First-principles data

crystal; symmetry; case; theory; remark; result
wurtzite GaN; P63mc; As on Ga's site, charge +1, spin 1/2, about C3v symmetry, nucleus: Ga with 4 N at 1.95 Å, 3.03 Å from the atom with the most spin; HSE06; this charge is never the stable one; "⁶⁹Ga nuclear quadrupole coupling eQV_zz/h 2.39 MHz; quadrupole asymmetry parameter 0.00; site spin magnetisation (Voronoi-cell integration) 0.003 electrons; net s-electron spin within the atom's projector augmented-wave sphere -0.001 electrons; p-orbital spin population in the atom's PAW sphere -0.001 electrons; integrated d spin density inside the atomic PAW sphere 0.001 electrons"
β-gallia; -; Mn substitutional on Ga, charge +1, spin 3/2, on the Ga site with 6 O at a mean 2.00 Å, about Cs symmetry, nucleus: Ga with 4 O at 1.82 to 1.87 Å, 3.35 Å from the atom with the most spin, mean of 2 alike; r²SCAN on HSE06 geometries; -; "⁶⁹Ga nuclear quadrupole coupling eQV_zz/h 16.9 MHz; site spin magnetisation (Voronoi-cell integration) 0.004 electrons"